| Formula | System | Method | Remark | Minimum migration barrier over directions, relative to the bulk value [eV] | Migration barrier in the easiest direction minus the bulk's, plus the segregation energy [eV] |
|---|---|---|---|---|---|
| diffusion of the Al vacancy along the coincidence interface of RuAl(110) with Ti-terminated TiN(111) | matched at 13:21 surface cells, rotated by 11.3°, TiN strained by 1.7% and -1.2% | RPBE | the same calculation in r2SCAN missed its lab check; an idealized interface; not relaxed in its magnetic state | -0.12 | -1.02 |